Computed values

HSE06 hybrid DFT gives substitutional Bi on the Mg site in normal spinel Al2MgO4 a FWHM at 300 K of the luminescence from electron capture by a centre of charge +2 of 0.76 eV.
rev-vdW-DF2 predicts that the band of the O-H stretch of weakly hydrogen-bonded OH bonded to Si (the higher in wavenumber of 2 such; 2 modes per cell) at the reacting site before the step O-H* + Hf(MeCp)2Me(OMe) → O-Hf(MeCp)2(OMe)* + CH4 on α-cristobalite SiO2(101) with a single-silanol density of 4.9 nm⁻² (cell area 1.6 nm²) (remark: not checked against measurements) has an IR intensity per cell with the field normal to the surface of 6.0 km/mol.
HSE06-D3(BJ)//r²SCAN+rVV10 gives the reaction O-H* + (O)2Ti(OiPr)2* → (O)3Ti(OiPr)* + iPrOH (later ligand exchange; following O-H* + Ti(OiPr)4 → O-Ti(OiPr)3* + iPrOH and then O-H* + O-Ti(OiPr)3* → (O)2Ti(OiPr)2* + iPrOH; the grafted Ti is bonded to two O and one OH of the surface) on hydroxylated α-phase Al2O3(0001) at 15.3 bridging OH per nm² (1.37 nm² supercell) (remark: r2SCAN+rVV10 missed its lab check on barriers) an activation energy measured from the first image of the path of 0.38 eV, a transition-state energy relative to the adsorbed products of 0.13 eV and an overall activation energy (maximum energy increase from any state to any later state, including desorption) of 0.67 eV.
PBEsol on HSE06 geometries predicts that the Mg–Be complex (Mg_Ga–Be_Ga) in monoclinic Ga2O3 (charge -1, spin 1/2, on the Ga site with 4 O at a mean 1.84 Å and the Ga site with 6 O at a mean 2.00 Å, about C1 symmetry, nucleus: O with 1 Be at 1.73 Å, 1 Ga at 1.91 Å and 1 Mg at 2.17 Å, with the most spin) has an a_iso(¹⁷O) of -26.7 MHz, a ¹⁷O anisotropic hfi parameter (A∥ − a)/2 of -88.5 MHz, an oxygen-17 quadrupole coupling constant (QCC) of -7.01 MHz and a net unpaired spin inside the atomic Voronoi polyhedron of 0.584 electrons.
r2SCAN meta-GGA gives TaKO3 (space group Pm-3m) (cubic perovskite, [111] uniaxial-stress tensile loading, transverse and shear stresses relaxed) (remark: run without spin, though a magnetic state lies lower at the highest stress; past the first instability in r2SCAN) a length of the most stretched K–O bond at 1% tensile strain of 2.838 Å, a length of the most stretched K–O bond at 2.5% tensile strain of 2.862 Å, a length of the most stretched K–O bond at 5% tensile strain of 2.904 Å, a length of the most stretched K–O bond at 7.5% tensile strain of 2.947 Å, a length of the most stretched K–O bond at 10% tensile strain of 2.990 Å and a length of the most stretched K–O bond at 12.5% tensile strain of 3.035 Å.
HSE06 hybrid DFT predicts that a vacancy of Se next to a vacancy of Se in zinc-blende ZnSe (space group F-43m) (in its lowest form at each charge) (remark: not checked against measurements) has an ε(+2/0) − E_VBM at ΔV/V = +1.5% (hydrostatic) of 1.631 eV, an E_v-referenced +2/0 charge-state transition energy at -2% biaxial strain in the (001) plane, most favourable orientation of 1.408 eV, an E_v-referenced +2/0 charge-state transition energy at +2% biaxial strain in the (001) plane, most favourable orientation of 1.563 eV, a CTL (+2/0) from the valence band edge at -1% strain, [110] uniaxial loading, most favourable orientation of 1.489 eV and a CTL (+2/0) from the valence band edge at +1% strain, [110] uniaxial loading, most favourable orientation of 1.547 eV.
LAK on r²SCAN geometries gives Te-doped β-Ga2O3 (C2/m, 4.17% of Ga sites substituted, 1.6×10²¹ cm⁻³) (periodically repeated neutral dopants, site with 6 O neighbors and point symmetry m, r2SCAN lattice constants of the pristine host, no SOC) (remark: not checked against measurements; another form is close in energy, and other methods may prefer it) a mean energy of the majority-spin Te p level in the conduction band (above the valence band edge) of 5.81 eV, a bottom of the majority-spin Te p level in the conduction band (above the valence band edge) of 5.40 eV, a top of the majority-spin Te p level in the conduction band (above the valence band edge) of 6.51 eV, a filling of the majority-spin Te p level in the conduction band of 0.0 % and a share on Te of the majority-spin Te p level in the conduction band of 36 %.
HSE06 on r²SCAN+rVV10 geometries gives the antipolar Pbca phase of Hf0.5Zr0.5O2 with 6.25% cation-site Al and 3.12% anion-site H substitution (0 GPa, Hf15Zr15Al2O62H2 quasirandom supercell, single configuration) (remark: not checked against measurements) an energy referenced to the polar Pca21 structure of 9.2 meV per formula unit.